DFT results

F⁻ attack on a GaF2(H2O)-NHGa(OH)2(H2O) cluster representing GaN with Ga–N bond rupture in aqueous medium, 3 further explicit waters, etchant at 1 mol/L, a path on which the metal first binds the new group by ωB97M-V/C-PCM//B3LYP-D4 (remark: this method missed its lab check; the change with temperature is unreliable; the metal has fewer neighbors than in many solids, so may react far more easily than its film; the metal may hold too few waters; ωB97M-V's barriers on metals are below measured ones; forms with a further bridge, which can be much lower, were left out) → log10 of the Eyring rate per bond in s⁻¹ (80 °C, 1 mol/L of etchant) 4.1
Ga–O bond cleavage in Ga(OH)F(H2O)-OGa(OH)2(H2O) (a cluster model of Ga2O3) by HF together with H3O⁺ in aqueous solution, 3 further explicit waters, etchant at 1 mol/L, its parts already together, a path on which the metal first binds the new group by ωB97M-V/C-PCM//B3LYP-D4 (remark: this method missed its lab check; the change with temperature is unreliable; the metal has fewer neighbors than in many solids, so may react far more easily than its film; the metal may hold too few waters; ωB97M-V's barriers on metals are below measured ones; forms with a further bridge, which can be much lower, were left out) → log10 of the Eyring rate per bond in s⁻¹ (80 °C, 1 mol/L of preassociated etchant) 5.3
HF attack on an In(OH)2(H2O)-PH2 cluster representing InP with In–P bond rupture in aqueous medium, no further explicit waters, etchant at 1 mol/L, a path on which the metal first binds the new group by PBE0-D3(BJ)/SMD//B3LYP-D4 (remark: this method missed its lab check; the metal has fewer neighbors than in many solids, so may react far more easily than its film; the metal may hold too few waters; ωB97M-V's barriers on metals are below measured ones) → log10 of the Eyring rate per bond in s⁻¹ (25 °C, 1 mol/L of etchant) -3.3
aqueous cleavage of the Ge-Si bond of GeH2-Si on an edge of a ten-atom cage cut from silicon and capped with H, as on a (100) face, with Si elsewhere (a cluster model of SiGe) by HF2⁻, 3 further explicit waters, etchant at 1 mol/L, direct path with no adduct by r2SCAN-D4/SMD//B3LYP-D4 (remark: this method missed its lab check; the change with temperature is unreliable; ωB97M-V's barriers for Ge and SiGe are far above those from measured etch rates) → log10 of the Eyring rate per bond in s⁻¹ (80 °C, 1 mol/L of etchant) -10.8
wet-etch scission of the Si-Si bond of the phosphorus-doped silicon model cluster Si(OH)3-SiH2PH2 by HF2⁻, 3 further explicit waters, etchant at 1 mol/L, associative path by ωB97M-V/C-PCM//B3LYP-D4 (remark: this method missed its lab check; the change with temperature is unreliable) → log10 of the Eyring rate per bond in s⁻¹ (80 °C, 1 mol/L of etchant) 3.6
Sc–N bond cleavage in ScF2(H2O)-NHSc(OH)2(H2O) (a cluster model of ScN) by HF together with H3O⁺ in aqueous solution, 3 further explicit waters, etchant at 1 mol/L, its parts already together, a path on which the metal first binds the new group by LC-ωPBE-D3(BJ)/SMD//B3LYP-D4 (remark: this method missed its lab check; the change with temperature is unreliable; the metal has fewer neighbors than in many solids, so may react far more easily than its film; the metal may hold too few waters; ωB97M-V's barriers on metals are below measured ones; forms with a further bridge, which can be much lower, were left out) → log10 of the Eyring rate per bond in s⁻¹ (80 °C, 1 mol/L of preassociated etchant) 4.7
Si-O bond breaking by OH⁻ in the water-solvated Si(CH3)(OH)2-OSiH3 cluster model of a low-permittivity organosilicate, 4 further explicit waters, etchant at 1 mol/L, associative path by LC-ωPBE-D3(BJ)/SMD//B3LYP-D4 (remark: this method missed its lab check; the change with temperature is unreliable) → log10 of the Eyring rate per bond in s⁻¹ (80 °C, 1 mol/L of etchant) 2.6
wet chemical oxidation of the Ga-P bond in GaP (cluster model GaCl2(H2O)-PH2) by aqueous H2O2, 3 further explicit waters, etchant at 1 mol/L, multistep oxidation by PBE0-D3(BJ)/SMD//B3LYP-D4 (remark: this method missed its lab check; the change with temperature is unreliable; B3LYP-D4 and ωB97M-V disagree, so the saddle may be misplaced; the metal has fewer neighbors than in many solids, so may react far more easily than its film; the metal may hold too few waters; ωB97M-V's barriers on metals are below measured ones) → log10 of the Eyring rate per bond in s⁻¹ (80 °C, 1 mol/L of etchant) -0.9